crystal; space group; functional; result
Sc3PS2; Immm; DFT-r2SCAN; volume per atom 18 Å^3/atom
scheelite-type RbReO4; -; r2SCAN with spin–orbit coupling; electronic band gap at the r2SCAN+SOC level 4.70 eV
BaCuAl; Pnma; DFT-r2SCAN; "magnitude of e²qQ/h at the Cu site 19.1 MHz; highest Cu NQR frequency 11.0 MHz; zz component of the Al electric-field-gradient tensor in its principal axis system 2.35 ×10²¹ V/m²; asymmetry parameter η of the Al EFG tensor 0.29; magnitude of e²qQ/h at the Al site 8.32 MHz; highest Al NQR frequency 2.46 MHz"
Na3Cd4F12; Im-3; DFT-r2SCAN; "lightness in the CIE L*a*b* color space 8; CIELAB red-green coordinate a* 21; CIE 1976 b* coordinate -4; C* value in CIELAB color space 21"
Bi6GaO12; R-3; DFT-r2SCAN; magnetic moment 0.1 Bohr magnetons per atom
PuTaO6; C2/m; r2SCAN shifted to the HSE06 gap; "principal refractive index at 589 nm (axis close to the bc-plane normal) 2.94; refractive index n for 589 nm light polarised at 3° to the c axis 2.99; refractive index for 589 nm light polarised parallel to the b-axis 3.03"
AgTeBr4; Cccm; r2SCAN+rVV10; "unscreened Drude plasma energy 4.08 eV; lowest bare plasma energy over all polarisations 0.27 eV; position of the lowest plasmon resonance 3.38 eV; optical transparency window width ΔE above the plasmon 0.00 eV; plasmonic figure of merit −ε′/ε″ at 633 nm 0.09; solar absorptivity of the opaque material 49 %"
BaMg2PtGa; P4/mmm; DFT-r2SCAN; "saturation magnetic polarisation Js 0.080 T; Fermi-level spin polarization -15 %"